Simulation summary

formula, symmetry, method, result
Ba8NiCu2, #12, r²SCAN+rVV10, free-carrier plasma frequency 1.44 eV; Fermi-surface rms average of vF 2.23 ×10⁵ m/s; ρ·λ 57.7 ×10⁻¹⁶ Ω m²; minimum plasma energy ħω_p 1.33 eV; Drude plasma energy (maximum over directions) 1.49 eV; resistivity scaling figure of merit ρλ for the best axis 54.0 ×10⁻¹⁶ Ω m²
Na3Li(CO3)2, C2/m, r²SCAN + SOC, r2SCAN+SOC band gap 5.10 eV
YMn9Fe3, C2/m, r2SCAN meta-GGA, DOS at the Fermi level 0.63 per eV per atom
BaNb2V2O11, #166, r2SCAN meta-GGA, m*_DOS (electrons) 1.9 mₑ; 300 K effective density of conduction-band states NC 6.5e+19 cm⁻³; spacing of the two lowest CBs 0.00 eV; hole effective mass 2.3 mₑ; effective hole mass for density of states calculations 3.4 mₑ; effective density of states for holes at T = 300 K 1.6e+20 cm⁻³